First-principles data

[r2SCAN+D4] CdSb2 in P-3m1, (01-11) facet: surface energy per unit area = 0.4 J/m²
[r2SCAN] ZnGaAsS in R3m: high-frequency dielectric constant ε∞ (r2SCAN) = 7.91
[r2SCAN] monoclinic UFeGe in P2_1/m, (11-2) facet: surface energy per unit area = 1.3 J/m²
[r2SCAN] Ca2Rh3P in R-3m: bulk elastic modulus = 134 GPa